Zr2Sn(0 0 1) slab in Pnma, no. 62, 9.1 Å film by r2SCAN -> surface energy σ 1.76 J m⁻²